Simulation summary

amorphous In-Ga oxide (In:Ga = 1:2), O atom (bonded to 3 Ga; 2.64 Å from the defect) at an O vacancy (charge 0; the missing O was bonded to 2 In and 2 Ga; nearest metals Ga at 1.5 Å, In at 1.8 Å, In at 2.2 Å, Ga at 2.5 Å and Ga at 3.7 Å)
functional: HSE06 on r2SCAN geometries
remark: such values missed their lab check; a learned potential made the glass
¹⁷O QCC (C_Q): 5.77 MHz

non-crystalline In–Ga–Zn oxide with [In]:[Ga]:[Zn] = 3:1:2, O atom (bonded to 3 In and 1 Zn; 2.60 Å from the defect) at interstitial H (charge -1; as a hydroxyl; nearest metals Zn at 2.6 Å, In at 2.8 Å, Ga at 2.8 Å, In at 2.8 Å and Zn at 2.9 Å)
functional: LAK on r2SCAN geometries
remark: such values missed their lab check; a learned potential made the glass; it may ionize in a larger cell; metals trap two of the electrons, and in HSE06 such forms are almost never as stable as charge +1
¹⁷O QCC (C_Q): -1.87 MHz

non-crystalline In–Ga–Zn oxide with [In]:[Ga]:[Zn] = 4:1:1, O atom (bonded to 3 In and 1 Zn; 2.67 Å from the defect) at an O vacancy (charge +2; the missing O was bonded to 4 In; nearest metals In at 2.2 Å, In at 2.5 Å, In at 2.5 Å, In at 2.6 Å and In at 3.1 Å)
functional: HSE06 on r2SCAN geometries
remark: such values missed their lab check; a learned potential made the glass
¹⁷O QCC (C_Q): -2.36 MHz

non-crystalline In–Ga–Zn oxide with [In]:[Ga]:[Zn] = 3:2:1, O atom (bonded to 3 In; to 4 In without the defect; 3.19 Å from the defect) at interstitial H (charge -1; as H on metal; nearest metals In at 1.8 Å, In at 1.9 Å, Zn at 3.0 Å, In at 3.2 Å and Ga at 3.2 Å)
functional: HSE06 on r2SCAN geometries
remark: such values missed their lab check; a learned potential made the glass; usually not the lowest form at this charge; includes a lasting rearrangement of the glass
¹⁷O QCC (C_Q): 4.20 MHz

amorphous InGaZnO4 of low density (5.24 g/cm³), O atom (bonded to 1 In, 1 Ga and 1 Zn; 2.97 Å from the defect) at an O vacancy holding two H (charge 0; as two H on metals; the missing O was bonded to 1 In, 1 Ga and 1 Zn; nearest metals Ga at 1.7 Å, Zn at 2.0 Å, In at 2.6 Å, Zn at 3.0 Å and In at 3.6 Å)
functional: DFT-r2SCAN
remark: such values missed their lab check; a learned potential made the glass; includes a lasting rearrangement of the glass
¹⁷O QCC (C_Q): 4.69 MHz
EFG asymmetry parameter η: 0.49

non-crystalline In–Ga–Zn oxide with [In]:[Ga]:[Zn] = 1:4:1, O atom (bonded to 2 Ga and 1 Zn; 3.20 Å from the defect) at an O vacancy holding one H (charge +1; as H on metal; the missing O was bonded to 1 In, 2 Ga and 1 Zn; nearest metals Ga at 1.8 Å, Zn at 2.1 Å, Ga at 2.3 Å, In at 2.4 Å and Ga at 3.5 Å)
functional: HSE06 on r2SCAN geometries
remark: such values missed their lab check; a learned potential made the glass
¹⁷O QCC (C_Q): 4.41 MHz

amorphous Ga-Zn oxide (Ga:Zn = 1:5), O atom (bonded to 5 Zn; to 4 Zn without the defect; 3.56 Å from the defect) at an O vacancy (charge +2; the missing O was bonded to 4 Zn; nearest metals Zn at 2.3 Å, Zn at 2.4 Å, Zn at 2.6 Å, Zn at 3.3 Å and Zn at 3.4 Å)
functional: LAK on r2SCAN geometries
remark: such values missed their lab check; a learned potential made the glass
¹⁷O QCC (C_Q): 2.30 MHz

amorphous In-Zn oxide (In:Zn = 1:2), O atom (bonded to 1 In and 3 Zn; 2.77 Å from the defect) at interstitial H (charge -1; as H on metal; nearest metals Zn at 1.7 Å, Zn at 1.7 Å, Zn at 2.6 Å, Zn at 2.7 Å and Zn at 2.9 Å)
functional: HSE06 on r2SCAN geometries
remark: such values missed their lab check; a learned potential made the glass; usually not the lowest form at this charge; includes a lasting rearrangement of the glass
¹⁷O QCC (C_Q): 2.70 MHz

amorphous In-Ga-Zn oxide (In:Ga:Zn = 1:3:2), O atom (bonded to 1 In and 2 Zn at 1.88 to 2.07 Å), defect-free, quenched sample 8
functional: DFT-r2SCAN
remark: such values missed their lab check; a learned potential made the glass
¹⁷O QCC (C_Q): 5.43 MHz
EFG asymmetry parameter η: 0.51

amorphous In-Ga-Zn oxide (In:Ga:Zn = 10:1:1), O atom (bonded to 4 In; 2.66 Å from the defect) at an O vacancy with one H 2.6 Å away (charge -1; as H on metal; the missing O was bonded to 3 In; the metals nearest to the vacant site are In at 1.9 Å, In at 2.2 Å, In at 2.3 Å, In at 2.9 Å and Zn at 3.2 Å)
functional: LAK on r2SCAN geometries
remark: such values missed their lab check; a learned potential made the glass; it may ionize in a larger cell; metals trap two of the electrons, and in HSE06 such forms are almost never as stable as charge +1
¹⁷O QCC (C_Q): 3.62 MHz

amorphous Ga-Zn mixed oxide with a molar Ga-to-Zn ratio of 5:1, O atom (bonded to 3 Ga; 2.81 Å from the defect) at interstitial H (charge -1; as H on metal; nearest metals Ga at 1.6 Å, Ga at 2.3 Å, Ga at 2.8 Å, Ga at 2.9 Å and Zn at 3.0 Å)
functional: LAK on r2SCAN geometries
remark: such values missed their lab check; a learned potential made the glass; usually not the lowest form at this charge
¹⁷O QCC (C_Q): 5.43 MHz

amorphous In-Zn oxide (In:Zn = 1:1), O atom (bonded to 2 In and 1 Zn; 3.37 Å from the defect) at an O vacancy with one H 4.6 Å away (charge -1; as H on metal; the missing O was bonded to 3 In and 1 Zn; the metals nearest to the vacant site are In at 1.7 Å, In at 2.3 Å, In at 2.5 Å, In at 2.5 Å and Zn at 3.5 Å)
functional: LAK on r2SCAN geometries
remark: such values missed their lab check; a learned potential made the glass; it may ionize in a larger cell; metals trap two of the electrons, and in HSE06 such forms are almost never as stable as charge +1
¹⁷O QCC (C_Q): 3.71 MHz